DFT results

crystal  space group  case  functional  result  lab value
Tl<sub>2</sub>Ga<sub>2</sub>AlAs<sub>5</sub>  #160  -  PET-OMAD-S (machine-learned potential)  volume per atom 25.7 A^3/atom  -
TiAlSe  #129  on the lattice of ZrAlSe  optPBE-vdW  softest optical mode frequency at q = 0 (negative if unstable) 71.93 1/cm  -
chalcopyrite ZnSnAs2  I-42d  -2.4% uniaxial strain along [001], other dimensions held  M08-SO  calculated E<sub>gap</sub> 2.02 eV  unstrained ZnSnAs2 (chalcopyrite, I-42d): band gap 0.73 eV (300 K)
TiTaMo<sub>3</sub>  #42  -  DFT-LDA  density of states N(E) averaged over approximately E<sub>F</sub> ± 0.4 eV 0.892 states/eV per atom  -
TaAu  #123  on the lattice of TaPt  HSE12  density of states N(E) averaged over approximately E<sub>F</sub> ± 0.2 eV 0.457 states/eV per atom; mean carrier speed at the Fermi energy 8.654 10⁵ m/s  -
Ga2SbAs  P3m1  3 + 3 superlattice  r2SCAN meta-GGA  volume per atom 25.8 A^3/atom  -
MgBeGe2As4  I-4  -  BEEF-vdW  softest optical mode frequency at q = 0 (negative if unstable) 82.08 1/cm  -
β-beryllium monoxide  -  -  r2SCAN meta-GGA  calculated E<sub>gap</sub> 8.05 eV  BeO (adamantine): band gap 10.5 eV (300 K)